Simulation summary

| Formula | Space group | System | Method | Remark | Result |
|---|---|---|---|---|---|
| InGaZnO₄ with an amorphous structure | - | In atom (with a share of the trapped electrons; neighbours O at 2.13, 2.15 and 2.18 Å; nearest metal Ga at 2.95 Å; 4.61 Å from the defect) at interstitial H (charge -1; as a hydroxyl; nearest metals Ga at 2.2 Å, Ga at 2.5 Å, Ga at 2.7 Å, Zn at 2.8 Å and In at 3.0 Å) | DFT (r2SCAN) | such values missed their lab check, which had only other elements; a learned potential made the glass; metals trap two of the electrons, and in HSE06 such forms are almost never as stable as charge +1; includes a lasting rearrangement of the glass | ¹¹⁵In quadrupolar coupling constant C_Q 304 MHz; electric field gradient asymmetry parameter 0.78 |
| amorphous-phase SiO₂ | - | reaction Si-O + CH3OH → Si-OCH3 + H-O of one molecule with one Si-O bond, at one 1.64 Å bond picked for a low transition state, with the attacked Si bonded to 4 O, and the leaving O to 2 Si at an angle of 128° to the bond, at the transition state | r²SCAN+rVV10 | a learned potential made the glass | imaginary frequency (rest of the glass fixed) 727 cm-1; Si(attacked)–O(leaving) distance 2.02 Å; Si–O distance (attacked atom to the molecule's O) 1.73 Å; distance of the transferred hydrogen atom from the molecule's oxygen atom 1.10 Å; O···H distance (leaving atom to transferred atom) 1.33 Å |
| gas-phase reaction Al(N(CH3)2)2(MeCp) → AlH(N(CH3)2)(MeCp) + CH3NCH2 | - | - | RPBE//PBE0-D3(BJ) | the same calculation in ωB97M-V missed its lab check on main-group barriers | one-step enthalpy of activation, 298 K 146.8 kJ/mol |
| beta-silicon nitride | - | substitutional Fe impurity at the Si site, charge 0, spin 2, about Cs symmetry, nucleus: N with 2 Si at 1.73 to 1.74 Å and 1 Fe at 1.81 Å, 1.81 Å from the atom with the most spin | hybrid DFT (HSE06) | the ground state is unsure | ¹⁴N HFC principal value A_ii (lowest in magnitude) -0.75 MHz; principal component of A(¹⁴N) with the second-largest magnitude 3.22 MHz; ¹⁴N HFC tensor principal value of greatest magnitude -6.19 MHz; part of the ¹⁴N hyperfine constant a_iso due to core-electron spin polarization 0.52 MHz |
| copper (Cu) | Fm3̄m | atomic sulfur adsorbed on the (111) surface, unreconstructed, with the A step (close-packed, with a square microfacet), on the vicinal (557) surface with terraces 12.4 Å wide, one S per 7.6 Å of step, with S in the terrace's middle, in an hcp hollow, bonded to 3 Cu of the terrace | DFT (PBEsol) | converged only to about 0.04 eV | work-function shift Δφ with respect to the clean surface 0.18 eV |
| arsenic triselenide (As₂Se₃) | C2/m | substitutional P impurity at the Se site, on the 4i site with 3 As neighbours at a mean 2.64 Å, in the growth that favours it most, with chemical potentials relative to the elements of 0 eV for P and -0.2 eV for Se | r²SCAN+rVV10 with HSE06 band edges | not checked against measurements | defect formation energy at the valence band maximum (q = +1) 0.75 eV; defect formation energy at the valence band maximum (q = -1) 1.07 eV; ΔH_f (E_F = E_VBM + E_g/2) 0.54 eV |
| zb-AlN:Ca,Ge with Ca on 12.5% and Ge on 12.5% of cation sites | - | stress-free, one quasi-random Al36Ca6Ge6N48 cell | DFT (r2SCAN) | not checked against measurements | relative energy (wurtzite phase = 0) 31.8 meV per formula unit |
| C₂H₅ adsorbed on the Si-precovered (15.4 nm⁻²), Co/Si-terminated (100) surface of CoSi | - | 1.17 nm² cell | RPBE//rev-vdW-DF2 | the same calculation in rev-vdW-DF2 missed its lab check on clean surfaces; the surface itself rearranges; the layer rearranges into a higher form than its reference, and a lower one may exist | reaction energy of formation from gaseous CH₄ and gaseous H₂ 0.86 eV; E_ads − E_ads(clean surface), positive if weaker -0.63 eV |
| freestanding ZrO₂ membrane with (101) faces and 8 cation layers, derived from the polar oIII polymorph (Pca2_1) | - | polar axis c, 1×2 cell, with 1 × (F⁻ added on the positive face and O replaced by F on the negative face) per 74 Å² cell | r²SCAN+rVV10 | not checked against measurements | ΔE_bulk of the parent phase relative to the m-phase (P21/c) 34.8 meV per cation; vacuum level offset ΔE_vac (positive polar face minus negative polar face) -0.12 eV; IP − IP_bare (each from the bulk valence band edge and averaged over both faces) 0.66 eV |
| gaseous HfCp2 | - | name: bis(cyclopentadienyl)hafnium | r²SCAN-D4//ωB97X-D3(BJ) | not checked against measurements; a ground state's spin is unsure; more diffuse functions might bind the anion more | adiabatic electron affinity 0.37 eV |
| amorphous In-Ga-Zn oxide (In:Ga:Zn = 3:1:2) | - | In atom (neighbours O at 2.05, 2.10, 2.11, 2.19 and 2.21 Å; nearest metal Zn at 2.98 Å; 5.01 Å from the defect) at an O vacancy holding one H (charge 0; as H on metal; the missing O was bonded to 3 In and 1 Ga; nearest metals In at 2.0 Å, Ga at 2.1 Å, In at 2.2 Å, In at 2.3 Å and Zn at 3.2 Å) | HSE06 on r²SCAN geometries | not checked against measurements; a learned potential made the glass; it may ionize in a larger cell; this method's Ga and In couplings were 30 to 70% too small in two measured radicals; the isotropic part lacks core polarization; this form is never the stable one in HSE06 | ¹¹⁵In hyperfine tensor average (A_xx + A_yy + A_zz)/3 59.2 MHz; ¹¹⁵In hyperfine interaction along the principal axis of weakest coupling 57.1 MHz; ¹¹⁵In A-tensor principal value (middle by absolute value) 57.4 MHz; principal ¹¹⁵In hyperfine coupling constant of greatest magnitude 63.0 MHz |
| D022 vanadium trialuminide | - | D022 structure | RPBE | not checked against measurements | total Fermi surface area, summed over both spins 4.02 Å⁻²; average Fermi velocity 2.43 ×10⁵ m/s; electronic density of states at the Fermi energy, N(E_F) 0.249 states/(eV atom) |
| polar orthorhombic (Pca21) HfO2 with Gd on 6.25% of the cation sites, Sc on 6.25% of the cation sites and compensating vacancies on 3.12% of the O sites | - | stress-free, one quasi-random Hf28Gd2Sc2O62 cell, single domain, axis 1 the long one and 3 along the polarization as counted from fluorite | r²SCAN+rVV10 | - | e33 (clamped-ion) 0.53 C/m2; ionic contribution to the piezoelectric coefficient e33 -1.69 C/m2; clamped-ion elastic stiffness constant c33 437 GPa |
| gas-phase dissociation MoMeF3⁺ → MoMeF2 + F⁺ | - | - | ωB97M-V//ωB97X-D3(BJ) | not checked against measurements | dissociation energy (T = 0 K) 13.68 eV |
| gaseous WCp(NO) | - | name: (cyclopentadienyl)(nitrosyl)tungsten | B2GP-PLYP-D3(BJ)//ωB97X-D3(BJ) | a ground state's spin is unsure | quintet–triplet electronic energy gap (E_Q − E_T) 0.07 eV; singlet–triplet splitting ΔE_ST (singlet minus triplet, no ZPE) -0.64 eV |
| asymmetric 50.1° grain boundary (2 -3 0)/(-2 8 -7) (Σ39) in L12 Ni3Si | - | - | RPBE | not checked against measurements | grain boundary formation energy 1.21 J/m^2 |
| a-HfO₂ with a surface OH coverage of 6.7 per nm² | - | H2O adsorbed on a full inhibitor layer of hexanethiol (bound by HexSH + OH* → C6H13S* + H2O; 4.2 per nm²), 1.19 nm² cell | HSE06-D3(BJ)//r²SCAN+rVV10 | r2SCAN+rVV10 missed its lab check on layers' densities and losses; one patch of a glass that a learned potential made | adsorption energy of the intact molecule, negative when bound -0.63 eV |
| fluorinated β-Ga₂O₃(010) with 11.6 F/nm² | - | reaction Ga(Me2amd)3* → Ga vacancy + Ga(Me2amd)3(g) (Me2amd = N,N'-dimethylacetamidinate) at a top Ga atom (originally bonded to 3 F and 2 O), 1.37 nm² cell | HSE06-D3(BJ)//r²SCAN+rVV10 | not checked against measurements; a state is an ion pair, not a neutral adsorbed molecule; a state may be metastable; the surface is metastable, as it has a lower form | desorption energy (E_des) of the etch product 5.30 eV |
| CH3CHCH adsorbed on Si-terminated tetragonal WSi2(112) | - | - | r²SCAN+rVV10//rev-vdW-DF2 | the same calculation in rev-vdW-DF2 missed its lab check | reaction energy of formation from gaseous CH₄ and gaseous H₂ 2.34 eV |
| bare anatase TiO2(101) | - | reaction Ti* + SiCl4(g) → [1 Si in Ti's place]* + TiCl4(g) at a top Ti atom (originally bonded to 5 O), 1.55 nm² cell | ωB97M-V//r²SCAN+rVV10 | not checked against measurements | ΔE_conv 0.15 eV |
| otherwise clean Si(001)-2×1, strained by −3.0% in its plane | - | reaction SiH2Cl* → SiHCl* + H* (decomposition of an adsorbed fragment; the group's H moves to a surface Si atom that is two bonds from its site, and its Si atom bonds to a surface Si atom that is two bonds from its site) at the two atoms of one dimer (Si-SiH2Cl and Si-Cl), 2.22 nm² cell | RPBE//r²SCAN+rVV10 | not checked against measurements | ΔE to the best-site product found -0.69 eV |
| TaP | I41md | free-standing 0.6 nm diameter [100] nanowire, 6 atoms per repeat, as Ta3P3, 300 K, current along the wire | DFT (r2SCAN) | not checked against measurements | Sharvin conductance 5.00 G₀; Sharvin conductance per unit area 1.36 ×10¹⁵ S/m²; ballistic conductance per unit area relative to bulk 26.7; ratio of electrical conductivity to that of the bulk for a common constant relaxation time 28.2 |
| [Ru(NH₂OH)(H₂O)₅]²⁺(aq) ⇌ [Ru(NH₂OH)(OH)(H₂O)₄]⁺(aq) + H⁺(aq) | - | ligand, in any protonation state: hydroxylamine | ωB97M-V/SMD//B3LYP-D4 with no outer waters and a literature proton hydration energy | this method missed its lab check; the method's mean absolute error on like measurements is 4.1 log units | −log₁₀ K_a (T = 25 °C) 6.4; standard free energy of reaction (ΔG°_r, 25 °C) 36.7 kJ/mol |
| the gas-phase dissociative ionization e⁻ + Sn(OH)(acac) → Sn(OH)⁺ + acac + 2 e⁻ | - | acac: acetylacetonato | PBE0-D3(BJ)//ωB97X-D3(BJ) | not checked against measurements | 0 K thermochemical threshold energy 10.58 eV |